tetragonal ordered Hf₀.₅Ti₀.₅Rh (P4/mmm) by r2SCAN → avg. Bader charge (Hf) 1.46 e, avg. Bader charge (Ti) 1.49 e, avg. Bader charge (Rh) -1.48 e
triclinic RbAc(SO₄)₂ (P1̄) by r2SCAN → avg. Bader charge (Rb) 0.90 e, avg. Bader charge (Ac) 2.48 e, avg. Bader charge (S) 4.08 e, avg. Bader charge (O) -1.44 e
orthorhombic FePd₅Cu₂ (Fmm2) by r2SCAN → avg. Bader charge (Fe) 0.81 e, avg. Bader charge (Pd) -0.26 e, avg. Bader charge (Cu) 0.24 e
LaInGeS4 (P21) by r2SCAN+rVV10 → avg. Bader charge (La) 1.95 e, avg. Bader charge (In) 0.74 e, avg. Bader charge (Ge) 1.36 e, avg. Bader charge (S) -1.01 e
monoclinic CaLa₂I₆ (C2/m) by r2SCAN+rVV10 → avg. Bader charge (Ca) 1.51 e, avg. Bader charge (La) 1.40 e, avg. Bader charge (I) -0.72 e
orthorhombic ZnNiVO₄ (Imma) by r2SCAN+U → avg. Bader charge (Zn) 1.36 e, avg. Bader charge (Ni) 1.33 e, avg. Bader charge (V) 2.21 e, avg. Bader charge (O) -1.22 e
YPtZn11 (C2/m) by r2SCAN → avg. Bader charge (Y) 1.66 e, avg. Bader charge (Pt) -1.30 e, avg. Bader charge (Zn) -0.03 e
trigonal Fe₂Co₃Ge (P3̄m1) by r2SCAN → avg. Bader charge (Fe) 0.37 e, avg. Bader charge (Co) -0.19 e, avg. Bader charge (Ge) -0.17 e
cubic DyMg₃ (Fm3̄m) by r2SCAN → avg. Bader charge (Dy) 0.50 e, avg. Bader charge (Mg) -0.17 e
orthorhombic LaY₂Pt₄ (Immm) by r2SCAN → avg. Bader charge (La) 1.71 e, avg. Bader charge (Y) 1.77 e, avg. Bader charge (Pt) -1.31 e
monoclinic KCaMnCl₆ (C2/c) by r2SCAN+U+rVV10 → avg. Bader charge (K) 0.87 e, avg. Bader charge (Ca) 1.60 e, avg. Bader charge (Mn) 1.63 e, avg. Bader charge (Cl) -0.68 e
monoclinic Pd₃Cu₂Ga₄ (C2/m) by r2SCAN → avg. Bader charge (Pd) -0.59 e, avg. Bader charge (Cu) 0.06 e, avg. Bader charge (Ga) 0.41 e
tetragonal La₂Pt₃AlSn₄ (P4̄m2) by r2SCAN → avg. Bader charge (La) 1.60 e, avg. Bader charge (Pt) -1.48 e, avg. Bader charge (Al) 1.13 e, avg. Bader charge (Sn) 0.03 e
trigonal CaPt₂O₆ (P3̄1m) by r2SCAN → avg. Bader charge (Ca) 1.67 e, avg. Bader charge (Pt) 1.83 e, avg. Bader charge (O) -0.89 e
rhombohedral Co₂CrTi₃(PO₄)₆ (R3) by r2SCAN+U → avg. Bader charge (Co) 1.52 e, avg. Bader charge (Cr) 2.02 e, avg. Bader charge (Ti) 2.38 e, avg. Bader charge (P) 3.91 e, avg. Bader charge (O) -1.48 e
tetragonal Sr₂RhPd₃As₄ (P4̄m2) by r2SCAN → avg. Bader charge (Sr) 1.43 e, avg. Bader charge (Rh) -0.35 e, avg. Bader charge (Pd) -0.40 e, avg. Bader charge (As) -0.32 e
W2Ir5Pt (Amm2) by r2SCAN → avg. Bader charge (W) 1.35 e, avg. Bader charge (Ir) -0.43 e, avg. Bader charge (Pt) -0.54 e
triclinic Ag₂OF₃ (P1̄) by r2SCAN+rVV10 → avg. Bader charge (Ag) 1.05 e, avg. Bader charge (O) -0.09 e, avg. Bader charge (F) -0.67 e
La2Pd2Si (C2/c) by r2SCAN → avg. Bader charge (La) 1.40 e, avg. Bader charge (Pd) -0.99 e, avg. Bader charge (Si) -0.82 e
cubic NbVMo₂ (Fm3̄m) by r2SCAN → avg. Bader charge (Nb) 0.51 e, avg. Bader charge (V) 0.69 e, avg. Bader charge (Mo) -0.60 e
Zr3Ru4Zn (P4/mmm) by r2SCAN → avg. Bader charge (Zr) 1.55 e, avg. Bader charge (Ru) -1.21 e, avg. Bader charge (Zn) 0.20 e
hexagonal FeNi₆Pd (P6̄m2) by r2SCAN → avg. Bader charge (Fe) 0.52 e, avg. Bader charge (Ni) -0.03 e, avg. Bader charge (Pd) -0.36 e
rhombohedral Sr₂Ir₃Sn (R3̄m) by r2SCAN → avg. Bader charge (Sr) 1.32 e, avg. Bader charge (Ir) -0.99 e, avg. Bader charge (Sn) 0.33 e
orthorhombic Ta₆NbAl (Cmmm) by r2SCAN → avg. Bader charge (Ta) -0.01 e, avg. Bader charge (Nb) -0.01 e, avg. Bader charge (Al) 0.06 e